formula & symmetry & case & functional & remark & result \\
\hline
amorphous SiOCN with 11% H (modelled as Si40O40N18C10H14) & - & one H2 molecule, at one cell's lowest site, centred 2.33 Å from the nearest atom of the undisturbed glass, closest contact H to H 2.34 Å & r²SCAN on r²SCAN+rVV10 geometries & not checked against measurements; the glass is a bond-switching model & solution energy (from the free gas, negative if bound) -0.05 eV \\
Mg/Ta co-substituted wurtzite AlN with cation-site fractions of 25% Mg and 12.5% Ta & - & (0001) film at +3% biaxial strain, one quasi-random Al30Mg12Ta6N48 cell, single domain & r²SCAN+rVV10 & this method missed its lab check; functionals disagree widely & piezoelectric constant d33,f of a clamped film (along its normal) 25.54 pm/V \\
the gas-phase dissociative electron attachment e⁻ + AuCl2 → AuCl + Cl⁻ & - & - & B2GP-PLYP-D3(BJ)//ωB97X-D3(BJ) & not checked against measurements & thermochemical threshold energy at 0 K -1.06 eV \\
gas-phase dissociative electron attachment e⁻ + SiH3(CH2Ph) → SiH2(CH2Ph) + H⁻ & - & - & PBE0-D3(BJ)//ωB97X-D3(BJ) & not checked against measurements & thermochemical threshold energy at 0 K 3.12 eV \\
gallium arsenide (GaAs) & - & Zn dopant on a Ga site, charge -1, atom: As with 3 Ga at 2.43 Å and 1 Zn at 2.44 Å, 2.4 Å from the defect & HSE06 ΔSCF on r²SCAN geometries & such values missed their lab check; one k-point can split like atoms by about 0.3 eV & core-level As 3d binding-energy shift (relative to the perfect crystal) -0.54 eV \\
alpha-Al2O3 & R-3c & interstitial Ni, in its lowest form at each charge & DFT-HSE06 & the supercell may bias an open shell's anisotropy; not checked against measurements & change in formation energy at a hydrostatic volume change of -1.5% (charge +1, Fermi level at the valence band top) 257 meV; change in formation energy at a hydrostatic volume change of +1.5% (charge +1, Fermi level at the valence band top) -248 meV; change in formation energy at -2% biaxial strain in the (001) plane (charge +1, Fermi level at the valence band top) 413 meV; change in formation energy at +2% biaxial strain in the (001) plane (charge +1, Fermi level at the valence band top) -182 meV; change in formation energy at -1% strain under uniaxial stress along [100] in the most favourable orientation (charge +1, Fermi level at the valence band top) 57 meV; change in formation energy at +1% strain under uniaxial stress along [100] in the most favourable orientation (charge +1, Fermi level at the valence band top) -57 meV \\
polar orthorhombic (Pca21) HfO$_2$ with Ti on 6.25% of the cation sites & - & (111) film at +3% biaxial strain, one quasi-random Hf30Ti2O64 cell, uniform polarization reversal with the polar and spacer layers swapping roles & DFT (LDA) & the same calculation in r2SCAN+rVV10 missed its lab check; real films switch at far lower fields & intrinsic coercive field from the path's steepest slope (forward) 13.3 MV/cm; intrinsic coercive field from the path's steepest slope (backward) 13.5 MV/cm \\
Al$_7$ScN$_8$ & Cm, No. 8 & B dopant on an Al site, an ordered alloy, on the 4b site with 4 N neighbours at a mean 1.89 Å & DFT-r2SCAN & this charge state isn't settled & distance from the B atom to its nearest neighbour, N (charge +2) 1.57 Å; displacement of the B atom from the lattice site (charge +2) 0.29 Å; distance from the B atom to its nearest neighbour, N (charge +1) 1.50 Å; displacement of the B atom from the lattice site (charge +1) 0.51 Å \\
H-loss channel forming CCl$_2$CCl⁻ in DEA to gaseous C$_2$HCl$_3$ & - & parent molecule: trichloroethylene & ωB97M-V//ωB97X-D3(BJ) & not checked against measurements & thermochemical threshold energy at 0 K 2.09 eV \\
boron nitride (BN) & F$\bar{4}$3m, No. 216 & Zn dopant on a B site, in its lowest form at each charge & DFT-r2SCAN & not checked against measurements & relaxation volume (charge 0) 9.5 Å³; slope of the formation energy with tensile biaxial strain in the (001) plane (charge 0) -365 meV/%; slope of the formation energy with tensile strain under uniaxial stress along [110] (charge 0, minimum over orientations) -184 meV/%; slope of the formation energy with tensile strain under uniaxial stress along [110] (charge 0, maximum over orientations) -184 meV/% \\
EtI adsorbed on α-cristobalite SiO2(101) with 2.4 OSiMe3 and 2.4 OH per nm² & - & coverage 0.61 per nm², intact & r²SCAN+rVV10 & one of several forms of this termination & net Bader charge on the adsorbate 0.01 e; vacuum level shift on adsorption 0.24 eV \\
zinc-blende SiGe & - & interstitial B atom, an ordered alloy, charge -1, Cs symmetry, local vibrational mode: the 5th highest of 5 found about its light atoms, in a phonon gap & DFT-r2SCAN & the defect has a further local mode, which wasn't calculated; may depend on the cell's size and k-points & share of the mode's kinetic energy (on a Si 2.06 Å from the defect's B) 0.35; share of the mode's kinetic energy (on the defect's B) 0.12; share of the mode's kinetic energy (on a nearby Ge, the higher in share of 2 such) 0.07; share of the mode's kinetic energy (on a nearby Ge, the lower in share of 2 such) 0.07; share of the mode's kinetic energy (on a Si 2.03 Å from the defect's B, the higher in share of 2 such) 0.06; share of the mode's kinetic energy (on a Si 2.03 Å from the defect's B, the lower in share of 2 such) 0.05 \\
aqueous conversion of [Ti(C3H6NO2)(OH)3(H2O)] (distorted octahedral, singlet, ligand bound by 1 amine N and 1 carboxyl O) to [Ti(C3H7NO2)(OH)4] (trigonal bipyramidal, singlet, ligand bound by 1 carboxyl O, protonated at amine N) & - & balanced by liquid water; ligand, in any protonation state: β-alaninate & r²SCAN-D4/SMD//B3LYP-D4 with no outer waters & not checked against measurements & standard Gibbs energy change at 25 °C -10.5 kJ/mol \\
reactant complex of the gas-phase abstraction Ru(PhEt)(chd) + OH → Ru(cyclo[C(CHCH3)CHCHCHCHCH])(chd) + H2O & - & doublet; PhEt: ethylbenzene, chd: 1,3-cyclohexadiene & ωB97X-D3(BJ) & - & entropy at 298 K and 1 bar relative to the separated reactants -124.2 J/(mol K); Ru-O distance (additional bond between the two reactants) 1.96 Å; Ru-O Mayer bond order (additional bond between the two reactants) 0.81; total Hirshfeld charge on the first reactant's atoms 0.31 e; net spin population on the first reactant's atoms 0.97 \\
Ti(0001) with adsorbed O$_2$ and no other surface species or termination layer & - & coverage 0.84 per nm², reacted: split into 2 × O (on Ti), 1 O-O bond opened & r²SCAN+rVV10 & the slab's magnetism is unchecked; the slab's magnetism is probably much exaggerated & shortest bond from adsorbate O to surface Ti 1.92 Å \\
ZrO2 & P42/nmc & Mg on Zr's site & DD-RSH-CAM & - & highest stable charge 2 e; lowest stable charge -2 e \\